According to DFT (r2SCAN), As1 Mn2 P1 Sr1 [I4mm] has an ab-plane hole mass of 2.0 m0 and a c-axis hole effective mass of 0.50 m0. At the DFT (r2SCAN) level, In4 O9 Sc2 [P-3c1] shows an ab-plane hole mass of 2.0 m0 and a c-axis hole effective mass of 2.3 m0. According to DFT (r2SCAN), Y2Zr2O5S2 [I4/mmm] has an ab-plane hole mass of 0.55 m0. At the r2SCAN+rVV10 level, Br8 Mg3 Sr1 [R-3m] shows an ab-plane hole mass of 3.8 m0 and a c-axis hole effective mass of 0.67 m0. At the r2SCAN+rVV10 level, SiP (silicon phosphide) [R3m] shows an ab-plane hole mass of 1.9 m0 and a c-axis hole effective mass of 0.17 m0. According to r2SCAN+rVV10, Ac1 Ca2 K1 Te4 [P2/m] has a hole effective mass at 2° from [101] of 0.45 m0, a hole eff. mass (b direction) of 1.0 m0 and a hole effective mass at 2° from [10−1] of 1.1 m0. According to r2SCAN+U, Mg5NiO6 [C2/m] has a hole effective mass at 5° from the a axis of 5.1 m0, a hole eff. mass (b direction) of 5.8 m0 and a hole effective mass at 5° from the normal to the ab plane of 23 m0. According to DFT (r2SCAN), Ba1 Ga1 O5 Sb1 [C2/c] has a hole eff. mass (7° from c) of 2.1 m0, a valence-band hole effective mass at an angle of 7° to the reciprocal axis a* of 4.1 m0 and a hole eff. mass (b direction) of 7.8 m0. At the r2SCAN+U level, Co1 K2 O3 [Cmcm] shows a c-axis hole effective mass of 4.6 m0 and a hole eff. mass (b direction) of 5.7 m0. At the DFT (r2SCAN) level, Ag1 Lu1 O1 Te1 [P4/nmm] shows an ab-plane hole mass of 0.34 m0 and a c-axis hole effective mass of 3.2 m0. At the DFT (r2SCAN) level, Au2 O16 S4 Sr1 [C2/c] shows a hole eff. mass (b direction) of 3.3 m0, a hole effective mass at 7° from the a axis of 6.0 m0 and a hole effective mass at 7° from the normal to the ab plane of 25 m0. According to DFT (r2SCAN), CaSnTeO6 [P-31c] has an ab-plane hole mass of 8.3 m0 and a c-axis hole effective mass of 2.9 m0. At the r2SCAN+rVV10 level, Bi2 Cd1 S4 [C2/m] shows a hole eff. mass (b direction) of 0.55 m0, a hole effective mass at 12° from the a axis of 1.1 m0 and a hole effective mass at 12° from the normal to the ab plane of 3.0 m0. According to DFT (r2SCAN), At1 O6 Ra1 Sc1 [P312] has an ab-plane hole mass of 4.5 m0 and a c-axis hole effective mass of 2.1 m0. At the DFT (r2SCAN) level, Ca7H12Cl2 [P-6] shows an ab-plane hole mass of 47 m0 and a c-axis hole effective mass of 1.9 m0. According to r2SCAN+rVV10, C12H38B4N2O6 [P-1] has a hole eff. mass (7° from c) of 12 m0, a hole effective mass at 7° from [1−10] of 15 m0 and a hole effective mass at 20° from [111] of 31 m0. At the r2SCAN+rVV10 level, Ac2 Cd1 Cl8 [C2/m] shows a hole eff. mass (b direction) of 3.4 m0, a hole effective mass at 19° from the normal to the ab plane of 4.7 m0 and a hole effective mass at 19° from the a axis of 20 m0. According to r2SCAN+rVV10, Br8 Ca3 Cd1 [R-3m] has an ab-plane hole mass of 4.0 m0 and a c-axis hole effective mass of 0.84 m0. At the r2SCAN+rVV10 level, K4 La3 Np1 Te8 [R-3m] shows an ab-plane hole mass of 0.87 m0 and a c-axis hole effective mass of 7.4 m0. At the DFT (r2SCAN) level, Br2 F6 Rb3 Ta1 [C2/m] shows a hole eff. mass (b direction) of 2.5 m0 and a c-axis hole effective mass of 5.4 m0. According to r2SCAN+rVV10, Br1 Gd1 H1 I1 [P63mc] has an ab-plane hole mass of 0.95 m0 and a c-axis hole effective mass of 1.6 m0. At the r2SCAN+rVV10 level, In1 Se2 [C2/m] shows a hole eff. mass (b direction) of 0.22 m0, a c-axis hole effective mass of 1.1 m0 and a m_h* normal to the bc plane of 10 m0. At the DFT (r2SCAN) level, F8 Rb2 Sn1 [C2/m] shows a hole eff. mass (b direction) of 7.5 m0, a valence-band hole effective mass at an angle of 12° to the reciprocal axis a* of 13 m0 and a hole eff. mass (12° from c) of 46 m0. According to DFT (r2SCAN), S3 Ta1 Tl1 [Pnma] has a hole eff. mass (b direction) of 1.2 m0, a hole eff. mass (a direction) of 1.3 m0 and a c-axis hole effective mass of 1.3 m0. According to DFT (r2SCAN), Ag1 Bi1 F6 Sr1 [P42nm] has an ab-plane hole mass of 12 m0 and a c-axis hole effective mass of 20 m0. According to r2SCAN+rVV10, H7 Li1 O16 S4 [P1] has a hole effective mass at 3° from [1−10] of 19 m0. According to r2SCAN+U, Co2 F2 O3 Se1 [Pnma] has a c-axis hole effective mass of 11 m0, a hole eff. mass (b direction) of 26 m0 and a hole eff. mass (a direction) of 32 m0. At the r2SCAN+rVV10 level, Ga3 In1 Se4 [P63mc] shows an ab-plane hole mass of 1.8 m0 and a c-axis hole effective mass of 0.15 m0. According to DFT (r2SCAN), KCu(SO4)2 [P-1] has a hole effective mass m_h* at 5° from [010] of 3.2 m0, a valence-band hole effective mass at an angle of 6° to the reciprocal axis a* of 9.2 m0 and a hole effective mass at 3° from the normal to the ab plane of 45 m0. At the r2SCAN+rVV10 level, Cl6 Cs1 Cu1 In1 [C2] shows a hole effective mass at 3° from the a axis of 13 m0 and a hole eff. mass (b direction) of 37 m0. At the DFT (r2SCAN) level, alpha-PbO2-type zinc difluoride shows a hole eff. mass (b direction) of 3.0 m0, a hole eff. mass (a direction) of 5.0 m0 and a c-axis hole effective mass of 9.0 m0. According to DFT (r2SCAN), K3AcSb2O6 [P-3m1] has an ab-plane hole mass of 2.1 m0 and a c-axis hole effective mass of 1.8 m0.